Simulation summary

LDA gives HfSiC2 [Cm] a d$_{avg}$ (Hf site to first-shell neighbours) of 2.215 Å.
PBEsol predicts that Hf4BNS2 [P-3m1] (on the lattice of Ti4BNS2) (remark: doubtful: the result may have an error that comes from the set-up or the analysis) has a d$_{avg}$ (Hf site to first-shell neighbours) of 2.270 Å.